First-principles data

Compound & Symmetry & System & Method & Remark & Result & measured \\
\hline
NbS4Se4W3 & Imm2, No. 44 & +2% uniaxial strain along [001] & HSEsol & - & density of states within about 0.4 eV of the Fermi level 0.228 states/eV per atom & - \\
Au2Cu & Cmmm, No. 65 & - & rMS-RPBEl & - & density of states within about 0.4 eV of the Fermi level 0.284 states/eV per atom & - \\
Pd2ScTe3 & P-3m1 & - & rev-vdW-DF2 & - & density of states within about 0.4 eV of the Fermi level 0.502 states/eV per atom & - \\
CaTi2O4 & Cmcm & +0.5% biaxial strain in the (001) plane & PBEsol & - & density of states within about 0.4 eV of the Fermi level 0.425 states/eV per atom; energy relative to the unstrained cell 0.557 meV/atom; mean in-plane stress, positive in tension 1.738 GPa & - \\
MoS5Se3W2Zr & Pm, No. 6 & - & HSE06+D3(BJ) & doubtful: the average over energy may be far from the value at the Fermi level itself, and can even change the other way & density of states within about 0.4 eV of the Fermi level 0.156 states/eV per atom & - \\
HfMn2Ta & I41/amd, No. 141 & - & r²SCAN & - & density of states within about 0.4 eV of the Fermi level 0.725 states/eV per atom; spin polarisation near the Fermi level -44.61 %; largest spin moment on one atom 0.470 μB & - \\
Pt2Se8TaV & P-1, No. 2 & - & SCAN+rVV10 & - & density of states within about 0.4 eV of the Fermi level 0.329 states/eV per atom; spin polarisation near the Fermi level 50.50 %; largest spin moment on one atom 1.826 μB & - \\
CaNb2O6Sr & Pmn21, No. 31 & - & PBEsol & - & density of states within about 0.4 eV of the Fermi level 0.293 states/eV per atom & - \\
Se8Sn2TaV & P-1, No. 2 & - & HSE06 & - & density of states within about 0.4 eV of the Fermi level 0.152 states/eV per atom; spin polarisation near the Fermi level -1.66 %; largest spin moment on one atom 1.887 μB & - \\
N2V2WZr & P21/m, No. 11 & - & r²SCAN & - & density of states within about 0.4 eV of the Fermi level 0.465 states/eV per atom; energy relative to the P4mm order -93.77 meV/atom & - \\
Ta2Ag9Ni & I4/mmm & I4/mmm order with 67% unlike pairs & r²SCAN & doubtful & density of states within about 0.4 eV of the Fermi level 0.832 states/eV per atom; energy relative to the P4/mmm order 21.30 meV/atom & - \\
Ge2Hf2Pd4Si2Zr & Immm, No. 71 & - & TM & - & density of states within about 0.4 eV of the Fermi level 0.330 states/eV per atom & - \\
HfSe4V & P21/m, No. 11 & no spin & MVS & - & density of states within about 0.4 eV of the Fermi level 0.557 states/eV per atom & - \\
Al3SSe2 & C2/m, No. 12 & C2/m order & SG4 & - & density of states within about 0.4 eV of the Fermi level 0.412 states/eV per atom & - \\
HfSSe2TaTe & C2/m, No. 12 & -1.6% biaxial strain in the (010) plane & rev-vdW-DF2 & - & density of states within about 0.4 eV of the Fermi level 0.406 states/eV per atom; energy relative to the unstrained cell 3.480 meV/atom; mean in-plane stress, positive in tension -1.431 GPa & - \\
FeCo2Pt5 & Cm & - & PBEsol & - & density of states within about 0.4 eV of the Fermi level 1.130 states/eV per atom; spin polarisation near the Fermi level -42.01 %; largest spin moment on one atom 3.053 μB; energy relative to the Cmmm order -2.606 meV/atom & - \\
Ga6NSb5 & P3m1, No. 156 & - & r²SCAN & - & density of states within about 0.4 eV of the Fermi level 0.121 states/eV per atom & - \\
Ca2GdIn9 & I4/mmm & - & r²SCAN & - & density of states within about 0.4 eV of the Fermi level 0.467 states/eV per atom; spin polarisation near the Fermi level -1.60 %; largest spin moment on one atom 7.165 μB & - \\
AuHgNi10 & C2/m, No. 12 & +2.25% shear strain between [010] and [100] & HSE12s & doubtful: the cells may be in different spin or electronic states, so their differences needn't come from the stated change & density of states within about 0.4 eV of the Fermi level 0.214 states/eV per atom; spin polarisation near the Fermi level 1.05 %; largest spin moment on one atom 0.953 μB & - \\
Au4Mn & C2/m, No. 12 & - & PBEsol & not the ground state & density of states within about 0.4 eV of the Fermi level 0.393 states/eV per atom; largest spin moment on one atom 3.918 μB & Au4Mn (I4/m): ordered moment 4.15 μB (for Mn, ordered alloy) \\
CrPt12Sn3 & P4/mmm & on the lattice of CrNi12Sn3 & r²SCAN & - & density of states within about 0.4 eV of the Fermi level 0.467 states/eV per atom; spin polarisation near the Fermi level 44.30 %; largest spin moment on one atom 2.730 μB & - \\
FeMg2O4 & Cmmm, No. 65 & spins parallel & WC & - & density of states within about 0.4 eV of the Fermi level 0.435 states/eV per atom; spin polarisation near the Fermi level -99.95 %; largest spin moment on one atom 1.703 μB & - \\
BaCuTeO6 & P-31m & - & r2SCAN+D3(BJ) & - & density of states within about 0.4 eV of the Fermi level 0.418 states/eV per atom & - \\
Al3Co3Ti2 & R-3m, No. 166 & on the lattice of Ti2Al3Pt3 & LDA & doubtful: the average over energy may be far from the value at the Fermi level itself, and can even change the other way & density of states within about 0.4 eV of the Fermi level 1.009 states/eV per atom & - \\
MnIr4Ge6 & I-42m & - & HSE06 & not the ground state & density of states within about 0.4 eV of the Fermi level 0.132 states/eV per atom; spin polarisation near the Fermi level -6.27 %; largest spin moment on one atom 4.670 μB & - \\
Ti2NbNi3Cu3Al3 & Imm2 & at 5 GPa & optPBE-vdW & - & density of states within about 0.4 eV of the Fermi level 0.377 states/eV per atom & - \\
Ti4PtNiAl6 & Imm2 & - & optB88-vdW & - & density of states within about 0.4 eV of the Fermi level 0.722 states/eV per atom & - \\
AsNb6P3Sc2 & Amm2, No. 38 & - & PBEsol & - & density of states within about 0.4 eV of the Fermi level 0.526 states/eV per atom & - \\
Co2CuVZr2 & P-1, No. 2 & - & r²SCAN & - & density of states within about 0.4 eV of the Fermi level 1.003 states/eV per atom; energy relative to the C2/m order 0.042 meV/atom & - \\
TiVWCo9 & R3m & - & mBEEF & - & density of states within about 0.4 eV of the Fermi level 0.797 states/eV per atom & - \\
CaCoNi3O8 & R-3m, No. 166 & - & r²SCAN & - & density of states within about 0.4 eV of the Fermi level 0.381 states/eV per atom; spin polarisation near the Fermi level 90.28 %; largest spin moment on one atom 0.357 μB & - \\
MoS8SrW5 & P1, No. 1 & at 5 GPa & SCAN+rVV10 & - & density of states within about 0.4 eV of the Fermi level 0.436 states/eV per atom & - \\